First-principles data

Formula; Space group; Method; Remark; Result
ordered In0.75Ga0.25Te0.25Se0.25S0.5; Pm; LDA; doubtful: it relaxed to a cell whose proportions differ from the given one's by over 8%; "reciprocal of the direction-averaged inverse hole effective mass 0.456 m₀; ΔE_mix vs. Pm In3GaTeS3 and Pm In3GaTeSe3 -4.630 meV per atom"
CdSrRb2As2; P-4m2; PBEsol+SOC; -; reciprocal of the direction-averaged inverse hole effective mass 0.826 m₀
SrLi4Sb2; R-3m; LDA; -; reciprocal of the direction-averaged inverse hole effective mass 0.284 m₀
GaAlTe3; Cmc21; r2SCAN+D3(BJ); -; "reciprocal of the direction-averaged inverse hole effective mass 0.549 m₀; frequency of the highest optical mode at Γ in the computed cell 286.8 1/cm"